Calculated properties

formula  system  method  remark  result
neutral hydrolysis of the Ge–H bond of SiGe in aqueous media (cluster model: Ge(SiH3)2F–H)  3 further explicit waters, in pure water, associative path  LC-ωPBE-D3(BJ)/SMD//B3LYP-D4  this method missed its lab check; ωB97M-V's barriers for Ge and SiGe are far above those from measured etch rates  Gibbs energy barrier at 25 °C (largest rise from the reactants or any minimum reached first) 134.5 kJ/mol; log10 of the Eyring rate per bond in s⁻¹ (25 °C, in pure water) -10.8
the aqueous cleavage of the Si-N bond of Si(NH2)3-NHSi(NH2)3 (a cluster model of silicon nitride) by water (helped by H3PO4)  3 further explicit waters, etchant at 1 mol/L, associative path  ωB97M-V/SMD//B3LYP-D4  this method missed its lab check; probably overstates the barrier, as another protonated group would leave first; ωB97M-V's Si-N barriers are far below those from measured etch rates  Gibbs energy barrier at 25 °C (largest rise from the reactants or any minimum reached first, even off the path) 41.3 kJ/mol; log10 of the Eyring rate per bond in s⁻¹ (25 °C, 1 mol/L of etchant) 5.6
cleavage of the Ge–O bond by aqueous F⁻ in the GeCl3-OGeH3 cluster model of GeO2  3 further explicit waters, etchant at 1 mol/L, an alternative to the lowest path found, associative path  PBE0-D3(BJ)/SMD//B3LYP-D4  this method missed its lab check  Gibbs energy barrier at 25 °C (largest rise from the reactants or any minimum reached first) 54.4 kJ/mol
aqueous Si–Cl bond breaking by H2O with HF as promoter in Si(SiH3)3–Cl (cluster model for Si following halogen-based etching)  3 further explicit waters, etchant at 1 mol/L, an alternative to the lowest path found, direct path with no adduct  ωB97M-V/C-PCM//B3LYP-D4  this method missed its lab check  Gibbs energy barrier at 25 °C (largest rise from the reactants or any minimum reached first) 48.3 kJ/mol
the aqueous cleavage of the Si-N bond of Si(NHSiH3)2(NH2)-NH2 (a cluster model of silicon nitride) by HF with H3O⁺  3 further explicit waters, etchant at 1 mol/L, its parts already together, associative path  ωB97M-V/SMD//B3LYP-D4  this method missed its lab check; rough, as its top isn't a saddle; ωB97M-V's Si-N barriers are far below those from measured etch rates  Gibbs energy barrier at 25 °C (largest rise from the reactants or any minimum reached first) 37.7 kJ/mol; log10 of the Eyring rate per bond in s⁻¹ (25 °C, 1 mol/L of preassociated etchant) 6.2
the aqueous cleavage of the Si-N bond of SiH-NH at a corner of the cage Si4(NH)6, whose other corners bear H (a cluster model of silicon nitride) by water  3 further explicit waters, in pure water, associative path  ωB97M-V/C-PCM//B3LYP-D4  this method missed its lab check; ωB97M-V's Si-N barriers are far below those from measured etch rates  Gibbs energy barrier at 25 °C (largest rise from the reactants or any minimum reached first) 85.0 kJ/mol; log10 of the Eyring rate per bond in s⁻¹ (25 °C, in pure water) -2.1
Si–O bond cleavage in Si(OH)3-OSiH3 (SiO2 cluster model) by HO2⁻ in aqueous solution with the anion's O–O bond left intact  3 further explicit waters, etchant at 1 mol/L, associative path  ωB97M-V/C-PCM//B3LYP-D4  this method missed its lab check  Gibbs energy barrier at 25 °C (largest rise from the reactants or any minimum reached first) 60.1 kJ/mol; log10 of the Eyring rate per bond in s⁻¹ (25 °C, 1 mol/L of etchant) 2.3
aqueous cleavage of the Si-Si bond of SiH(OSiH3)2-SiH3 (a cluster model of silicon's native oxide) by F⁻  3 further explicit waters, etchant at 1 mol/L, an alternative to the lowest path found, associative path  r2SCAN-D4/SMD//B3LYP-D4  this method missed its lab check; rough, as a constrained structure stands in for a saddle  Gibbs energy barrier at 25 °C (largest rise from the reactants or any minimum reached first) 55.6 kJ/mol
oxidation by aqueous H2SO5 of the Si–Si bond in silicon modeled as a Si(SiH3)F2–SiH3 cluster  3 further explicit waters, etchant at 1 mol/L, its parts already together, an alternative to the lowest path found, one-step oxidation  PBE0-D3(BJ)/SMD//B3LYP-D4  this method missed its lab check; a structure keeps a stray imaginary mode  Gibbs energy barrier at 25 °C (largest rise from the reactants or any minimum reached first) 81.1 kJ/mol
the aqueous cleavage of the Si-N bond of Si(OH)3-N(SiH3)2 (a cluster model of silicon nitride) by acid hydrolysis with H3O⁺  3 further explicit waters, etchant at 1 mol/L, associative path  DLPNO-CCSD(T)/CBS//B3LYP-D4 plus ωB97M-V/SMD solvation  this method missed its lab check; ωB97M-V's Si-N barriers are far below those from measured etch rates  Gibbs energy barrier at 25 °C (largest rise from the reactants or any minimum reached first) 71.6 kJ/mol; log10 of the Eyring rate per bond in s⁻¹ (25 °C, 1 mol/L of etchant) 0.2
wet chemical oxidation of the Ge-Si bond in SiGe (cluster model GeH(SiH3)2-SiH3) by HO2⁻ in water  3 further explicit waters, etchant at 1 mol/L, an alternative to the lowest path found, multistep oxidation  r2SCAN-D4/SMD//B3LYP-D4  this method missed its lab check; ωB97M-V's barriers for Ge and SiGe are far above those from measured etch rates  Gibbs energy barrier at 25 °C (largest rise from the reactants or any minimum reached first) 35.5 kJ/mol
aqueous-phase Si-H cleavage reaction between HF and the SiH2(GeH3)-H cluster representing SiGe  3 further explicit waters, etchant at 1 mol/L, associative path  DLPNO-CCSD(T)/CBS//B3LYP-D4 plus ωB97M-V/SMD solvation  this method missed its lab check  Gibbs energy barrier at 25 °C (largest rise from the reactants or any minimum reached first) 93.4 kJ/mol; log10 of the Eyring rate per bond in s⁻¹ (25 °C, 1 mol/L of etchant) -3.6
Si–N bond-breaking reaction between OH⁻ and Si(OH)2-NH in the Si3N4 model ring Si(OH)2NH(SiH2NH) under aqueous conditions  3 further explicit waters, etchant at 1 mol/L, an alternative to the lowest path found, direct path with no adduct  PBE0-D3(BJ)/SMD//B3LYP-D4  this method missed its lab check; ωB97M-V's Si-N barriers are far below those from measured etch rates  Gibbs energy barrier at 25 °C (largest rise from the reactants or any minimum reached first) 53.3 kJ/mol
reaction of the OH⁻ anion with SiH2(OH)–SnH3 (model compound for SiGeSn) that cleaves the Si–Sn linkage in water  3 further explicit waters, etchant at 1 mol/L, associative path  LC-ωPBE-D3(BJ)/SMD//B3LYP-D4  this method missed its lab check  Gibbs energy barrier at 25 °C (largest rise from the reactants or any minimum reached first) 55.0 kJ/mol; log10 of the Eyring rate per bond in s⁻¹ (25 °C, 1 mol/L of etchant) 3.2
Si–F bond scission by OH⁻(aq) in the Si(SiH3)3–F cluster representing a halogen-etched Si surface  1 further explicit water, etchant at 1 mol/L, associative path  ωB97M-V/SMD//B3LYP-D4  this method missed its lab check; rough, as its top isn't a saddle; with so few waters the separated reactants lie too high, so the etchant seems too reactive  Gibbs energy barrier at 25 °C (largest rise from the reactants or any minimum reached first) 28.3 kJ/mol; log10 of the Eyring rate per bond in s⁻¹ (25 °C, 1 mol/L of etchant) 7.8; log10 of the second-order Eyring rate constant per bond in L mol⁻¹ s⁻¹ (25 °C, dilute limit) 7.8
the aqueous cleavage of the Ga-N bond of GaCl2(H2O)-NH2 (a cluster model of GaN) by acid hydrolysis with H3O⁺  3 further explicit waters, etchant at 1 mol/L, hydrolysis  ωB97M-V/C-PCM//B3LYP-D4  this method missed its lab check; the metal has fewer neighbors than in many solids, so may react far more easily than its film; the metal may hold too few waters; ωB97M-V's barriers on metals are below measured ones  Gibbs energy barrier at 25 °C (largest rise from the reactants or any minimum reached first) 54.7 kJ/mol; log10 of the Eyring rate per bond in s⁻¹ (25 °C, 1 mol/L of etchant) 3.2
the aqueous cleavage of the Ge-O bond of GeF3-OGe(OH)3 (a cluster model of GeO2) by F⁻  3 further explicit waters, etchant at 1 mol/L, associative path  r2SCAN-D4/SMD//B3LYP-D4  this method missed its lab check  Gibbs energy barrier at 25 °C (largest rise from the reactants or any minimum reached first) 36.8 kJ/mol; log10 of the Eyring rate per bond in s⁻¹ (25 °C, 1 mol/L of etchant) 6.3
Si–C bond-breaking reaction of Si(OH)3-C(SiH3)3 (a cluster modeling SiC or SiCO) with HF2⁻ in water  3 further explicit waters, etchant at 1 mol/L, an alternative to the lowest path found, associative path  PBE0-D3(BJ)/SMD//B3LYP-D4  this method missed its lab check  Gibbs energy barrier at 25 °C (largest rise from the reactants or any minimum reached first) 82.2 kJ/mol
aq. H2O2 oxidation of Ga(OH)2(H2O)-AsH2 (Ga-As bond, GaAs cluster model)  1 further explicit water, etchant at 1 mol/L, an alternative to the lowest path found, multistep oxidation  r2SCAN-D4/SMD//B3LYP-D4  this method missed its lab check; rough, as a constrained structure stands in for a saddle; the metal has fewer neighbors than in many solids, so may react far more easily than its film; the metal may hold too few waters; ωB97M-V's barriers on metals are below measured ones  Gibbs energy barrier at 25 °C (largest rise from the reactants or any minimum reached first) 64.6 kJ/mol
H2PO4⁻-assisted Si–O hydrolysis step in the aqueous etching of SiO2 (modeled by the Si(OSiH3)(OH)2-OSiH3 cluster)  3 further explicit waters, etchant at 1 mol/L, an alternative to the lowest path found, associative path  ωB97M-V/C-PCM//B3LYP-D4  this method missed its lab check  Gibbs energy barrier at 25 °C (largest rise from the reactants or any minimum reached first) 58.8 kJ/mol
aqueous Si(OH)F2-H + H2O reaction (Si-H cleavage)  3 further explicit waters, in pure water, associative path  DLPNO-CCSD(T)/CBS//B3LYP-D4 plus ωB97M-V/SMD solvation  this method missed its lab check  Gibbs energy barrier at 25 °C (largest rise from the reactants or any minimum reached first) 87.1 kJ/mol; log10 of the Eyring rate per bond in s⁻¹ (25 °C, in pure water) -2.5
wet chemical oxidation of the Si-Ge bond in SiGe (cluster model SiH2(OH)-GeH3) by HO2⁻ in water  3 further explicit waters, etchant at 1 mol/L, multistep oxidation  r2SCAN-D4/SMD//B3LYP-D4  this method missed its lab check; ωB97M-V's barriers for Ge and SiGe are far above those from measured etch rates  Gibbs energy barrier at 25 °C (largest rise from the reactants or any minimum reached first) 37.4 kJ/mol; log10 of the Eyring rate per bond in s⁻¹ (25 °C, 1 mol/L of etchant) 6.2
aqueous-phase reaction GeH(GeH3)(SiH3)-GeH3 + F⁻ (Ge–Ge cleavage, SiGe cluster model)  3 further explicit waters, etchant at 1 mol/L, direct path with no adduct  ωB97M-V/SMD//B3LYP-D4  this method missed its lab check; ωB97M-V's barriers for Ge and SiGe are far above those from measured etch rates  Gibbs energy barrier at 25 °C (largest rise from the reactants or any minimum reached first) 163.4 kJ/mol; log10 of the Eyring rate per bond in s⁻¹ (25 °C, 1 mol/L of etchant) -15.8; log10 of the second-order Eyring rate constant per bond in L mol⁻¹ s⁻¹ (25 °C, dilute limit) -15.8
silicon nitride wet-etch step in which two HF molecules cleave the Si-N bond of the model cluster Si(NHSiH3)2(OH)-NHSiH3 in water  3 further explicit waters, etchant at 1 mol/L, its parts already together, an alternative to the lowest path found, associative path  r2SCAN-D4/SMD//B3LYP-D4  this method missed its lab check; the vibrations don't confirm a saddle; ωB97M-V's Si-N barriers are far below those from measured etch rates  Gibbs energy barrier at 25 °C (largest rise from the reactants or any minimum reached first) 44.5 kJ/mol
the aqueous cleavage of the Si-N bond of Si(NH2)3-NHBH2 (a cluster model of SiBN) by water  3 further explicit waters, in pure water, an alternative to the lowest path found, associative path  ωB97M-V/C-PCM//B3LYP-D4  this method missed its lab check; ωB97M-V's Si-N barriers are far below those from measured etch rates  Gibbs energy barrier at 25 °C (largest rise from the reactants or any minimum reached first) 107.8 kJ/mol
breaking of the Si-O bond in a cluster model of SiO2, SiF3-OSi(OH)2F, on reaction with H3PO4 in the aqueous phase  3 further explicit waters, etchant at 1 mol/L, associative path  PBE0-D3(BJ)/SMD//B3LYP-D4  this method missed its lab check  Gibbs energy barrier at 25 °C (largest rise from the reactants or any minimum reached first) 43.5 kJ/mol; log10 of the Eyring rate per bond in s⁻¹ (25 °C, 1 mol/L of etchant) 5.2
the aqueous oxidation of the Si-H bond of Si(SiH3)(SnH3)(OH)-H (a cluster model of SiGeSn) by H2O2  3 further explicit waters, etchant at 1 mol/L, one-step oxidation  ωB97M-V/C-PCM//B3LYP-D4  this method missed its lab check; B3LYP-D4 and ωB97M-V disagree, so the saddle may be misplaced; a lower path may exist; probably too high, as this functional overestimates saddles with a long O-O bond  Gibbs energy barrier at 25 °C (largest rise from the reactants or any minimum reached first) 165.0 kJ/mol; log10 of the Eyring rate per bond in s⁻¹ (25 °C, 1 mol/L of etchant) -16.1
the aqueous cleavage of the Si-Si bond of Si(OH)3-SiH3 (a cluster model of silicon) by OH⁻  1 further explicit water, etchant at 1 mol/L, associative path  DLPNO-CCSD(T)/CBS//B3LYP-D4 plus ωB97M-V/SMD solvation  this method missed its lab check; with so few waters the separated reactants lie too high, so the etchant seems too reactive  Gibbs energy barrier at 25 °C (largest rise from the reactants or any minimum reached first) 51.3 kJ/mol; log10 of the Eyring rate per bond in s⁻¹ (25 °C, 1 mol/L of etchant) 3.8
silicon nitride wet-etch step in which two HF molecules cleave the Si-N bond of the model cluster Si(NHSiH3)3-NH2 in water  3 further explicit waters, etchant at 1 mol/L, its parts already together, associative path  LC-ωPBE-D3(BJ)/SMD//B3LYP-D4  this method missed its lab check; ωB97M-V's Si-N barriers are far below those from measured etch rates  Gibbs energy barrier at 25 °C (largest rise from the reactants or any minimum reached first) 32.3 kJ/mol; log10 of the Eyring rate per bond in s⁻¹ (25 °C, 1 mol/L of preassociated etchant) 7.1
hydrolytic Si–N scission mediated by aqueous NH3 in a Si(NH2)3-NH2 cluster representing silicon nitride  3 further explicit waters, etchant at 1 mol/L, an alternative to the lowest path found, associative path  r2SCAN-D4/SMD//B3LYP-D4  this method missed its lab check; ωB97M-V's Si-N barriers are far below those from measured etch rates  Gibbs energy barrier at 25 °C (largest rise from the reactants or any minimum reached first) 51.9 kJ/mol
aqueous cleavage of the Si-Si bond of SiH2(OH)-SiH2BH3⁻ (a cluster model of boron-doped silicon) by water  3 further explicit waters, in pure water, an alternative to the lowest path found, associative path  LC-ωPBE-D3(BJ)/SMD//B3LYP-D4  this method missed its lab check  Gibbs energy barrier at 25 °C (largest rise from the reactants or any minimum reached first) 189.8 kJ/mol
the aqueous cleavage of the Sc-O bond of Sc(OH)F(H2O)-OSc(OH)2(H2O) (a cluster model of Sc2O3) by HCl  3 further explicit waters, etchant at 1 mol/L, its parts already together, a path on which the metal first binds the new group  r2SCAN-D4/SMD//B3LYP-D4  this method missed its lab check; the metal has fewer neighbors than in many solids, so may react far more easily than its film; the metal may hold too few waters; ωB97M-V's barriers on metals are below measured ones; forms with a further bridge, which can be much lower, were left out  Gibbs energy barrier at 25 °C (largest rise from the reactants or any minimum reached first) 50.5 kJ/mol; log10 of the Eyring rate per bond in s⁻¹ (25 °C, 1 mol/L of preassociated etchant) 4.0